DFT results

| compound | case | functional | remark | log10 of the reverse-reaction rate per second with zero-point vibrational energy correction, 125 °C | log10 of the reverse-reaction rate per second with zero-point vibrational energy correction, 400 °C |
|---|---|---|---|---|---|
| O vacancy near the SiO₂/Si₀.₅Ge₀.₅(001) interface, with Si₀.₅Ge₀.₅ strained to Si | 5.7 Å into the amorphous SiO2 from interface 1, total charge 0, reaction: Si-Si + H2 → Si-H + H-Si | RPBE + transition-state theory with a kT/h prefactor | one path at one site in one model; not checked against measurements | -21.9 | -7.4 |
| O vacancy close to the GaN(0001)/Al₂O₃ interface | 2.9 Å into the amorphous Al2O3 from interface 2, the N face, (000-1), of GaN against Al2O3, total charge +1, reaction: H in the O vacancy → the vacancy + H on a nearby anion | HISS + transition-state theory with a kT/h prefactor | one path at one site in one model; the products have a lower arrangement; not checked against measurements | 6.9 | 9.6 |
| a Si dangling bond (backed by three Si) near the interface of Al2O3 on Si(001) | 0.5 Å into the Si from interface 2, the lower (001) face of Si against Al2O3, total charge +1, reaction: Si-H → bare Si + H in a nearby bond | HSE06 + transition-state theory with a kT/h prefactor | one path at one site in one model; this method missed its lab check | 4.9 | 8.4 |
| dangling bond of N3≡Ga• type near the Al₀.₂₅Ga₀.₇₅N(0001)/Al₂O₃ interface | 0.9 Å into the Al0.25Ga0.75N from interface 1, the Ga face, (0001), of Al0.25Ga0.75N against Al2O3, total charge 0, reaction: Ga-H + NH3 → Ga-NH2 + H2 | HISS + transition-state theory with a kT/h prefactor | one path at one site in one model; an end point may not be fully relaxed; not checked against measurements | 4.8 | 8.4 |
| oxygen vacancy (V_O) close to the interface between amorphous Al₂O₃ and amorphous SiO₂ | 2.6 Å into the amorphous Al2O3 from interface 1, total charge 0, reaction: the O vacancy + H2 → 2 H on its cations | r2SCAN+rVV10 + transition-state theory with a kT/h prefactor | one path at one site in one model; not checked against measurements | -16.3 | -4.1 |
| a Si dangling bond (backed by three O) near the interface of SiO2 on Si(110) | 4.3 Å into the amorphous SiO2 from interface 2, total charge 0, reaction: Si-H + HF → Si-F + H2 | HSE06 + transition-state theory with a kT/h prefactor | one path at one site in one model; not checked against measurements | -20.5 | -6.6 |
| single O vacancy in the near-interface region of an amorphous SiO₂/(2̄01)-oriented β-Ga₂O₃ structure | 5.1 Å into the amorphous SiO2 from interface 1, total charge 0, reaction: Si-Si + a free H atom → Si• + H-Si, or a bridge of H | HISS + transition-state theory with a kT/h prefactor | one path at one site in one model; not checked against measurements | -2.3 | 4.2 |
| an O vacancy near the interface of SiO2 on relaxed Si0.25Ge0.75(001) | 0.1 Å into the Si0.25Ge0.75 from interface 1, total charge 0, reaction: Si-Si + H2 → Si-H + H-Si | RPBE + transition-state theory with a kT/h prefactor | one path at one site in one model; may include a change elsewhere in the stack; not checked against measurements | -8.9 | 0.3 |
| As–As bonded As dangling bond with two further Ga back-bonds, close to the Al₂O₃-on-As-terminated GaAs(001) interface | 1.6 Å into the GaAs from interface 2, the lower As-terminated (001) face of GaAs against Al2O3, total charge 0, reaction: As• + NH3 → As-NH2 + H | HSE06 + transition-state theory with a kT/h prefactor | one path at one site in one model; the released atom ends up bonded, not free; an end point may not be fully relaxed; more than one step, with one saddle converged; not checked against measurements | -0.1 | 5.5 |